DFT results

According to one-shot HSE06 on r2SCAN+rVV10 orbitals and geometries, a slab model of the orthorhombic Pca21 Hf<sub>0.5</sub>Zr<sub>0.5</sub>O<sub>2</sub> (101) surface (free-standing, 10 cation layers) ([001] polar axis, Hf and Zr on alternating atomic planes, pristine surfaces) (remark: not checked against measurements; the k-mesh can miss a band edge) has an E<sub>vac</sub> − E<sub>CBM</sub>(bulk) at the positive polar face of 0.27 eV and an E<sub>vac</sub> − E<sub>CBM</sub>(bulk) at the negative polar face of 3.04 eV. At the r2SCAN-D4/SMD//B3LYP-D4 level, the cleavage of the Si–O bond by aqueous HF<sub>2</sub>⁻ in the Si(OSiH<sub>3</sub>)(OH)<sub>2</sub>-OSiH<sub>3</sub> cluster model of SiO<sub>2</sub> (with 3 extra explicit water molecules and 1 M etchant, via an associative route) (remark: this method missed its lab check) shows an activation free energy at 25 °C (largest rise from the reactants or any earlier minimum) of 37.2 kJ mol⁻¹ and a log10 of the Eyring rate constant per bond (s⁻¹) at 25 °C and 1 M etchant of 6.3. At the PBEsol level, Y-doped tetragonal (P42/nmc) HfO<sub>2</sub> with Y on 6.25% of cation sites and compensating vacancies on 1.56% of O sites (ε<sub>xx</sub> = ε<sub>yy</sub> = -2% referred to the polar phase's (111) plane, this phase's own lowest-energy orientation, one SQS realization, Hf<sub>30</sub>Y<sub>2</sub>O<sub>63</sub>) (remark: the same calculation in r2SCAN+rVV10 missed its lab check; the tetragonal cell is distorted, and is tetragonal only on average) shows an average clamped static dielectric constant of 30.4, a clamped out-of-plane static dielectric constant, with the fourfold axis tilted about 55° from the normal of 27.7, a smallest principal static relative permittivity, strain-clamped of 19.4, an intermediate principal value of the clamped static dielectric tensor of 32.1 and a largest eigenvalue of the static dielectric tensor at fixed strain of 39.6. At the RPBE-D3//r2SCAN+rVV10 level, EtSH adsorbed on bare GaN(10-10) (coverage 1.01 per nm², intact) (remark: not checked against measurements; at best metastable, as a reacted form is lower in r2SCAN+rVV10) shows an E<sub>ads</sub> (negative for stable adsorption) of -1.18 eV. At the CCSD(T)//PBE0-D3(BJ) level, the gas-phase reaction HfBr4 → HfBr3 + Br (remark: not checked against measurements) shows a BDE at 298 K of 436.4 kJ mol⁻¹. At the r2SCAN on HSE06 geometries level, an aluminum-on-silicon substitution neighboring an aluminum-on-silicon substitution in α-quartz silica (charge -1, spin 1/2, about C1 symmetry, nucleus: O with 1 Si at 1.58 Å and 1 Al at 1.71 Å, 2.67 Å from the atom with the most spin) (remark: in a test radical the isotropic part was over 25% off the all-electron value) shows a Fermi contact hyperfine coupling a<sub>iso</sub> of ¹⁷O of -15.4 MHz and an axial component of the ¹⁷O hyperfine tensor, (A∥ − A<sub>iso</sub>)/2 of -11.4 MHz. At the PBEsol level, a Mo adatom on Rh(100) (remark: the same calculation in r2SCAN+rVV10 missed its lab check on metal adatoms) shows an adatom adsorption energy, E<sub>ads</sub> = E(slab+atom) − E(slab) − E(atom) of -6.458 eV. At the r2SCAN+rVV10 level, a Cl atom (bonded to Hf, and to Hf of the surface; accepting an H bond from O; one of 2 alike) of intact adsorbed HfCl4 on hydroxylated monoclinic HfO2(-111), with 2.3 terminal OH and 2.3 bridging OH per nm² (coverage 0.76 per nm²) (remark: partly dissociated, with a bond stretched by over 18%; at best metastable, as a reacted form is lower; a bond of the surface opens) shows a bond distance R(Cl–Hf) of 2.79 angstrom, a bond length between adsorbate Cl and surface Hf of 2.56 angstrom, a hydrogen-bond distance to the H of the donor O–H group of 2.30 angstrom and a height h above the top non-H atom of the adsorbate-free slab of 0.6 angstrom. At the r2SCAN+rVV10 level, the reaction C=C + H2O → C(OH)-CH of one molecule with one C=C bond in amorphous hydrogenated carbon (a-C:H) containing 36 at.% hydrogen (C<sub>96</sub>H<sub>54</sub> model) (at one 1.34 Å bond picked for a low transition state, with the attacked C bonded to 3 C, and the double bond's other C to 1 H and 2 C at angles of 116° and 128° to the bond) (remark: the glass is a bond-switching model) shows a ΔZPE of the pre-reaction complex (vs. free molecule + bare glass) of 0.08 eV, a transition-state ΔZPE with respect to the free molecule and the bare glass of -0.06 eV and a ZPE correction to ΔE<sub>rxn</sub> (relative to the separated gas molecule and glass) of 0.16 eV. According to rev-vdW-DF2, arsenic replacing one silicon atom in the outermost layer of the (0001) surface of Ti<sub>5</sub>Si<sub>3</sub> terminated by silicon and titanium (remark: this method missed its lab check on pure metals) has a formation energy of substitutional As at the Si site relative to AsH<sub>3</sub>(g) − 3/2 H<sub>2</sub>(g) and Si(s) of -2.08 eV and a segregation energy E<sub>seg</sub> with respect to the same type of site at a depth of 5.1 Å (negative if this site is favoured) of -0.81 eV. According to r²SCAN, a vacancy neighboring substitutional germanium in diamond cubic silicon (lowest-energy configuration for each charge state) (remark: the spin is unsure) has a relaxation volume of the defect with charge -1, electron chemical potential at the VBM of -17.1 Å3, a relaxation volume in charge state -1 with the Fermi level at the conduction band minimum of -14.3 Å3, a min. slope of formation energy vs. (001) biaxial tensile strain across orientational variants of the defect, q = -1, E<sub>F</sub> = VBM of 55 meV/%, a maximum dE_f/dε over defect orientations for biaxial tensile strain in the (001) plane, q = -1, E<sub>F</sub> at the VBM of 283 meV/%, a strain derivative of the defect formation energy for uniaxial stress along [110] (tensile strain positive), charge state -1, E<sub>F</sub> at the VBM, minimum over defect orientations of 18 meV/% and a formation energy change per unit tensile strain under [110] uniaxial stress, highest value over orientations, q = -1, E<sub>F</sub> at the valence band maximum of 205 meV/%. At the rev-vdW-DF2 level, CH<sub>3</sub>N_ads on ruthenium (10-15) shows a shortest N–Ru bond length between adsorbate and surface of 2.03 angstrom, a C–H bond length in the adsorbate of 1.10 angstrom and a C–N bond length in the adsorbate of 1.45 angstrom. At the r2SCAN+rVV10 level, anatase TiO<sub>2</sub>:Ga,Ta (3 Ga and 3 Ta at Ti sites, 8-formula-unit cell) (SG P1, 1 SQS cell, unstressed) (remark: not checked against measurements) shows an average bond length d<sub>av</sub> of Ta of 1.964 angstrom, an effective CN of Ta atoms of 5.7, an average bond length d<sub>av</sub> of Ti of 1.935 angstrom, an effective CN of Ti atoms of 5.6, an average bond length d<sub>av</sub> of Ga of 1.892 angstrom and an effective CN of Ga atoms of 4.4. According to ωB97X-D3(BJ), gaseous Mo(SiH2Cl)CpCl(CO)(NO) has a permanent electric dipole moment (μ) of 5.78 D. According to HSE06 ΔSCF on r2SCAN+rVV10 geometries, a surface Ge atom (bonded to 4 Ge; 2.0 Å below the surface's top heavy atom; one of 12 alike) of hydrogen-passivated Ge(110) surface with one H per outermost Ge atom (remark: a 3p hole stands in for the 3d one) has a Ge 3d5/2 binding energy (referenced to the vacuum level, calibrated to one measured line) of 33.76 eV and a ΔE<sub>B</sub>(Ge 3d5/2) relative to the substrate line of 0.04 eV. At the r²SCAN level, a copper-on-indium substitution in cubic indium phosphide [F-43m] (lowest-energy configuration for each charge state) shows a one third of the trace of the isotropic elastic dipole tensor, Tr(P)/3, in the -2 charge state with the Fermi energy at the valence-band edge (positive if the defect expands the lattice) of -7.6 eV. At the LC-ωPBE-D3(BJ)/SMD//B3LYP-D4 with no outer waters and a literature proton hydration energy level, the aqueous equilibrium [YCl2(H2O)6]⁺ ⇌ [YCl2(OH)(H2O)4] + H2O + H⁺ (remark: the same calculation in ωB97M-V/SMD missed its lab check; the method's mean absolute error on like measurements is 4.1 log units) shows a dissociation constant (pKa, 25 °C) of 10.0. According to r2SCAN with HSE06 band edges, As on Zn's site in zinc-blende ZnSe [F-43m] has a lowest stable charge state q of -1 e. According to r2SCAN+rVV10, HfO<sub>2</sub>, orthorhombic Pbca, antipolar, V_O site fraction 4.69%, uncompensated (Hf<sub>32</sub>O<sub>61</sub> supercell, cell shape and volume relaxed to zero stress) has an average Bader charge of Hf of 2.61 e and an average Bader charge of O of -1.37 e. At the PBEsol level, the silicon–vacancy pair moving on the yttrium sublattice in cubic yttrium oxide (path: the lowest for long-range travel, charge -2) (remark: not checked against measurements) shows a migration energy of 2.50 eV. At the HSE06 on r2SCAN+rVV10 geometries level, BaTiO<sub>3</sub> (perovskite, 8 f.u. cell, 1 Si in place of Ti) (stress-free, space group Cm) (remark: not checked against measurements; functionals give different space groups) shows a computed bandgap energy of 3.39 eV. At the LDA level, Ta,N-codoped polar orthorhombic Hf<sub>0.5</sub>Zr<sub>0.5</sub>O<sub>2</sub> (Pca2₁) with Ta on 6.25% of cation sites and N on 3.12% of anion sites (unstressed, one Hf<sub>15</sub>Zr<sub>15</sub>Ta<sub>2</sub>O<sub>62</sub>N<sub>2</sub> special quasi-random structure, single-domain, long axis labelled 1, positive 3 along the polarization relative to the fluorite parent phase) (remark: not checked against measurements) shows a piezoelectric tensor element e33 of -1.48 C m⁻², a piezoelectric tensor element e31 of -1.32 C m⁻², a piezoelectric tensor element e32 of -1.51 C m⁻², a piezoelectric tensor element e15 of -0.23 C m⁻² and a piezoelectric tensor element e24 of 0.76 C m⁻². According to LAK on r2SCAN geometries, an O atom (bonded to 1 Ga and 3 Zn; 3.88 Å from the defect) at interstitial H (charge -1; as a hydroxyl; nearest metals Ga at 2.4 Å, Zn at 2.4 Å, Zn at 2.6 Å, Zn at 2.7 Å and Zn at 2.9 Å) in amorphous mixed oxide of indium, gallium and zinc in the atomic proportions 2:1:2 (remark: such values missed their lab check; a learned potential made the glass; metals trap two of the electrons, and in HSE06 such forms are almost never as stable as charge +1; includes a lasting rearrangement of the glass) has a nuclear quadrupole coupling constant C_Q of ¹⁷O of 1.41 MHz. According to r2SCAN ΔSCF on r2SCAN+rVV10 geometries, a C atom (bonded to 2 H, C and Ga; one of 2 alike) of intact adsorbed GaEt3 on bare C54-TiSi2(001) (coverage 0.64 per nm²) (remark: its lab check passed, but had no case like this; the thin slab distorts; the surface is metastable, as it has a lower form; at best metastable, as a reacted form is lower) has a C 1s core-electron binding energy (CEBE) from E<sub>F</sub> on a scale anchored to one measured line of 283.82 eV.